Simulation summary

Crystal & Symmetry & System & Theory & Remark & Result \\
\hline
graphite (C) & #194 & neutral native carbon interstitial, 48-atom cell & hybrid DFT (HSE06) & - & calculated gap between filled and empty levels 0.000 eV \\
InGaAl2N4 & P-42m & neutral In vacancy, 64-atom cell & hybrid DFT (HSE06) & - & calculated gap between filled and empty levels 1.116 eV; net spin moment of the cell 3 μB; largest spin moment on one atom 0.515 μB \\
Ge3Si & #187 & arsenic incorporated on the germanium sublattice (site 1 of 3), 1 in 24 & DFT (LDA) & - & calculated gap between filled and empty levels 0.000 eV \\
bismuth selenide Bi2Se3 & - & neutral selenium monovacancy (3-fold site) in a sheet, 35-atom cell & HSEsol & - & calculated gap between filled and empty levels 0.801 eV \\
Mg4H2O5 & #164 & neutral oxygen monovacancy (site 3 of 3), 44-atom cell & r2SCAN0 & - & calculated gap between filled and empty levels 3.824 eV \\
InGaSeTe & #156 & - & revPBE+D3 & - & calculated gap between filled and empty levels 0.090 eV \\
AlGe10Si & P1 & middle pair & optB88-vdW & - & calculated gap between filled and empty levels 0.000 eV \\
cadmium zinc oxide CdZnO2 & #156 & under -0.75% of biaxial strain in the (0001) plane (on the ordered crystal's own axes) & DFT (LDA) & - & calculated gap between filled and empty levels 0.000 eV \\
PbSnSSe & #25 & gallium incorporated on the lead sublattice, 25% Ga & DFT-PBE & - & calculated gap between filled and empty levels 0.000 eV \\
SnSi2CGe2 & #156 & gallium incorporated on the tin sublattice (4-fold site), 1 in 6 & PBE0 & - & calculated gap between filled and empty levels 0.000 eV \\
hafnium palladium silicide HfPdSi & #62 & - & revPBE & - & calculated gap between filled and empty levels 0.000 eV \\
indium gallium arsenide In3GaAs4 & #160 & - & DFT-PBEsol & - & calculated gap between filled and empty levels 0.000 eV \\
MoSeTe & P-6m2 & As substituting for Te, under +1% of biaxial strain in the (0001) plane, 25% As & rev-vdW-DF2 & - & calculated gap between filled and empty levels 0.000 eV \\
In3P2As & #156 & neutral arsenic monovacancy, 24-atom cell & DFT-PBEsol & doubtful: the moment doesn't fit the electron count, so bands are partly filled on this k-mesh & calculated gap between filled and empty levels 0.000 eV \\
tin silicide SnSi5 & #10 & - & DFT (r2SCAN) & - & calculated gap between filled and empty levels 0.149 eV \\
indium gallium aluminum arsenide InGaAlAs3 & #156 & - & DFT-PBE & - & calculated gap between filled and empty levels 0.000 eV \\
In3GaTe2Se2 & P3m1 & - & PBE+D3(BJ) & - & calculated gap between filled and empty levels 0.177 eV \\
Zn3In2S6 & P3m1 & Cu substituting for Zn (site 3 of 3), 1 in 9 & r2SCAN+D3(BJ) & - & calculated gap between filled and empty levels 0.000 eV \\
SiGe & #160 & carbon incorporated on the germanium sublattice (next to 1 Ge and 3 Si), 25% C & optB88-vdW & - & calculated gap between filled and empty levels 0.000 eV \\
beta-BiI & #12 & tin incorporated on the bismuth sublattice (3-fold site), 1 in 12 & rev-vdW-DF2 & - & calculated gap between filled and empty levels 0.000 eV \\
magnesium zinc oxide Mg5Zn3O8 & #160 & fluorine incorporated on the oxygen sublattice (site 3 of 8), 12.5% F & r2SCAN+D3(BJ)-ATM & - & calculated gap between filled and empty levels 0.000 eV \\
Ga2SiO5 & #62 & neutral native silicon interstitial, 32-atom cell & HSE06@PBE & - & calculated gap between filled and empty levels 1.801 eV \\
Ga2AlAsSb2 & #156 & neutral antimony monovacancy (next to 3 Al and 1 Ga), 24-atom cell & DFT (r2SCAN) & - & calculated gap between filled and empty levels 0.000 eV \\
indium gallium telluride InGaTe2 & #187 & lead incorporated on the gallium sublattice, 1 in 8 & DFT (LDA) & doubtful: the moment doesn't fit the electron count, so bands are partly filled on this k-mesh & calculated gap between filled and empty levels 0.000 eV \\
Mo2Se3Te & P-3m1 & Sb substituting for Te, 1 in 6 & hybrid DFT (HSE06) & doubtful: the step to a band edge, which was taken from another method's bands, may not hold here & calculated gap between filled and empty levels 0.000 eV \\
beryllium tin arsenide BeSnAs2 & #160 & antimony incorporated on the tin sublattice, 1 in 7 & DFT-PBEsol & - & calculated gap between filled and empty levels 0.000 eV \\
Ga6AsSb5 & #25 & - & DFT-PBEsol & - & calculated gap between filled and empty levels 0.000 eV \\
MgHgSeTe & P3m1 & neutral Se-on-Te antisite, 36-atom cell & DFT-PBE & - & calculated gap between filled and empty levels 0.000 eV \\
TaSe2 & - & sheet & revPBE & - & calculated gap between filled and empty levels 0.000 eV \\
Mg2Hg3STe4 & Cm & neutral S-on-Te antisite (site 2 of 4), 30-atom cell & DFT-PBE & - & calculated gap between filled and empty levels 0.184 eV \\
aluminum oxide Al2O3 & #148 & germanium incorporated on the aluminum sublattice (site 1 of 3), 25% Ge & PBE0 & - & calculated gap between filled and empty levels 1.326 eV; net spin moment of the cell 0.997 μB; largest spin moment on one atom 0.371 μB \\
InCl & Cmcm & Cd substituting for In, 25% Cd & DFT (LDA) & - & calculated gap between filled and empty levels 0.000 eV \\